First-principles data

| Crystal | Space group | Case | Method | Remark | Ionization energy [eV] |
|---|---|---|---|---|---|
| chalcopyrite ZnGeAs₂ (101) surface | - | a half-occupied layer of As termination above Zn, As and Ge, from the bulk band edges | HSE06 | - | 4.84 |
| MgZnS₂ (101̄0) surface | P3m1 | MgS termination above ZnS, from the bulk band edges | HSE06 | - | 6.43 |
| La₂Zr₂O₇ (010) surface | C2/m | La termination above 2 O, from the bulk band edges | HSE06 | - | 6.15 |
| SrPt₂S₄ (100) surface | P2₁/m | S termination above S and 2 Pt, from the bulk band edges | HSE06 | - | 6.35 |
| In₄As₃P (001) surface | Pmm2 | a half-occupied layer of In termination above AsP, from the bulk band edges | HSE06 | - | 4.92 |
| Cd2SnSiAs4 | I-4 | (001) surface, ending in half a plane of As over CdSi, from the bulk band edges | r2SCAN+rVV10 | - | 5.38 |
| Bi3FeO7 | P21 | (100) surface, ending in 2 Bi over O, from the bulk band edges | HSE06 | - | 5.32 |
| KSm(SO₄)₂·H₂O (110) surface | P2₁/c | O termination above KO and KH, from the bulk band edges | HSE06 | 4f levels left out | 8.28 |
| HgCdTe₂ (100) surface | P4̄m2 | HgTe termination above CdTe, from the bulk band edges | r2SCAN+rVV10 | - | 5.32 |
| SnP₂N₄ (110) surface | Cmm2 | a half-occupied layer of Sn₂N₄ termination above 2 N, from the bulk band edges | HSE06 | - | 6.82 |
| CuCd₂(PO₄)₂ (011) surface | P1̄ | Cd termination above O, from the bulk band edges | HSE06 | - | 7.45 |
| ZnAl4O7 | C2/c | (110) surface, ending in O over Al, from the bulk band edges | r2SCAN | - | 7.21 |
| K₂NaMoF₆ (110) surface | Fm3̄m | 2 F termination above K₂NaMoF₂, from the bulk band edges | HSE06 | - | 5.50 |
| KZnBe3F9 | P-6c2 | (11-20) surface, ending in F over half a plane of Be2F4, F, Be and 4 F, from the bulk band edges | r2SCAN | - | 10.39 |
| Bi₂TiO₅ (310) surface | Cmc2₁ | O termination above O, from the bulk band edges | HSE06 | - | 7.65 |
| YScO₃ (112̄0) surface | P6₃cm | Sc₃O₆ termination above Y₆O₆, from the bulk band edges | HSE06 | - | 6.54 |
| clinopyroxene NaGe₂VO₆ (110) surface | - | GeO termination above O, from the bulk band edges | r2SCAN+U | - | 5.79 |
| CdGeAsP | Cc | (010) surface, ending in CdAs over Ge, from the bulk band edges | HSE06 | - | 5.30 |
| Si2BP | I-42d | (101) surface, ending in Si over P, from the bulk band edges | r2SCAN | - | 4.87 |
| RbGdS₂ (101̄1) surface | R3̄m | a half-occupied layer of Rb termination above S, from the bulk band edges | HSE06 | - | 4.89 |
| Cs2NaC6N9 | P63/m | (11-20) surface, ending in N over N, 4 C (out of C4N4), 4 N (out of C4N4) and N, from the bulk band edges | r2SCAN | - | 6.74 |
| BaZrO₃ (101) surface | Imma | ZrO₂ termination above BaO, from the bulk band edges | HSE06 | - | 6.29 |
| arsenopyrite-type RhP₂ (010) surface | P2₁/c | P termination above Rh, from the bulk band edges | r2SCAN | - | 5.59 |
| KIn3Cr2O8(OH)6 | R-3m | (01-12) surface, ending in 2 O over 2 H, KIn, 2 H, 2 O, O, 2 O, O and CrH, from the bulk band edges | HSE06 | - | 8.56 |